r2SCAN meta-GGA gives orthorhombic Hf$_3$AlC (#63) a ΔH$_f$ of -0.68 eV atom⁻¹.
HSE06 hybrid DFT predicts that monoclinic RbIn$_5$S$_8$ (#12) has a ΔH$_f$ of -0.79 eV atom⁻¹.
HSE06 hybrid DFT gives rhombohedral CePa$_2$O$_7$ (#166) a ΔH$_f$ of -3.67 eV atom⁻¹.
r2SCAN+rVV10 predicts that cadmoselite (CdSe) has a ΔH$_f$ of -0.73 eV atom⁻¹. As measured, it has a formation enthalpy of -136 kJ/mol.
r2SCAN meta-GGA predicts that Fe3CeB2 (Cmmm) has a ΔH$_f$ of -0.18 eV atom⁻¹.
r2SCAN meta-GGA predicts that Sc4ZnS2 (Cmcm) has a ΔH$_f$ of -1.34 eV atom⁻¹.
r2SCAN meta-GGA predicts that AlFe2Ho (R-3m) has a ΔH$_f$ of -0.22 eV atom⁻¹.
r2SCAN meta-GGA predicts that Sc5Si2Te2 (Cmce) (no spin) has a ΔH$_f$ of -1.06 eV atom⁻¹.
r2SCAN+rVV10 gives trigonal LiGeSbTe$_3$ (#156) a ΔH$_f$ of -0.34 eV atom⁻¹.
r2SCAN meta-GGA predicts that orthorhombic Cr$_3$BO$_6$ (#62) has a ΔH$_f$ of -2.46 eV atom⁻¹.
r2SCAN+U gives tetragonal PtVO$_4$ (#109) a ΔH$_f$ of -1.63 eV atom⁻¹.
r2SCAN meta-GGA gives tetragonal ZnGaAlS$_4$ (#82) a ΔH$_f$ of -1.04 eV atom⁻¹.
r2SCAN meta-GGA gives pyroxene-type BiGaO$_3$ a ΔH$_f$ of -1.69 eV atom⁻¹.
r2SCAN meta-GGA gives tetragonal SrNi$_2$GeAs (#107) a ΔH$_f$ of -0.64 eV atom⁻¹.
r2SCAN meta-GGA gives double perovskite Ba$_2$InNbO$_6$ a ΔH$_f$ of -2.90 eV atom⁻¹.
r2SCAN meta-GGA predicts that MnP-type NiSi (#62) has a ΔH$_f$ of -0.47 eV atom⁻¹. When it is measured, the formation enthalpy is -0.444 eV/atom (298 K, listed as formation energy).
r2SCAN meta-GGA predicts that cubic Cs$_2$KAsBr$_6$ (#225) has a ΔH$_f$ of -1.42 eV atom⁻¹.
r2SCAN meta-GGA predicts that orthorhombic Hf$_3$Co$_2$Si$_3$ (#63) (no spin) has a ΔH$_f$ of -0.81 eV atom⁻¹.
r2SCAN meta-GGA predicts that HfZr2Rh3 (Immm) has a ΔH$_f$ of -0.91 eV atom⁻¹.
r2SCAN meta-GGA predicts that double perovskite Sr$_2$CaMoO$_6$ has a ΔH$_f$ of -2.93 eV atom⁻¹.
r2SCAN+rVV10 predicts that orthorhombic NbAsTe (#71) has a ΔH$_f$ of -0.54 eV atom⁻¹.
r2SCAN meta-GGA predicts that orthorhombic ordered Sr$_{0.5}$Ca$_{0.5}$H$_2$ (#62) has a ΔH$_f$ of -0.65 eV atom⁻¹.
DFT (PBEsol) predicts that tetragonal MgGa (#88) has a ΔH$_f$ of -0.17 eV atom⁻¹. Experimentally, it has a formation enthalpy of -26 kJ/mol, or -0.13474 eV/atom (referred to solid Mg and solid Ga).
r2SCAN meta-GGA predicts that orthorhombic RuIrO$_4$ (#65) has a ΔH$_f$ of -1.08 eV atom⁻¹.